When decohesion between adjacent (10-10) planes in trigonal SiO₂ in P3₁21 (α-quartz structure, cut between atomic planes 0.61 Å apart, with Si outermost on one side and O on the other) is calculated with PBEsol on rescaled r2SCAN geometries (remark: not checked against measurements; may depend on the slab's thickness), the rigid work of separation (both faces together, unrelaxed) is 6.23 J/m².